Calculated properties

[PBEsol] CGe₅Sn₂ [Pm]: mean distance from C to its 4 nearest neighbours = 2.185 Å
[r²SCAN] C₂Si₂Sn [Cm]: mean distance from C to its 4 nearest neighbours = 1.886 Å
[PBEsol] CSi₅ [C2/m]: mean distance from C to its 4 nearest neighbours = 1.939 Å
[PBE] C₂Ge₃Si₄Sn [Imm2]: mean distance from C to its 4 nearest neighbours = 2.056 Å
[r²SCAN] CSi3 [Cm]: mean distance from C to its 4 nearest neighbours = 1.939 Å
[PBEsol] C₃GeSi₆Sn₂ [P1]: mean distance from C to its 4 nearest neighbours = 1.995 Å
[PBEsol] CSi₈Sn₃ [C222]: mean distance from C to its 4 nearest neighbours = 1.969 Å